We ran DFT-HSE06 on a freestanding sheet of GeBiSbSe4 (space group No. 160) (2 ML) (remark: doubtful: the step to a band edge, which was taken from another method's bands, may not hold here) and found that its calculated band gap is 0.00 eV. We ran DFT-PBEsol on Si3GeO8 (space group No. 156) and found that its volume is 18.3 Å³ per atom. We ran rVV10 on SnPtSe4 (space group P2/m) (remark: doubtful) and found that its N(E) within ~0.2 eV of EF is 0.079 states/eV per atom. When NaAu3 (space group Fm-3m) is calculated with DFT-PBE, the E_form is -0.14 eV atom⁻¹.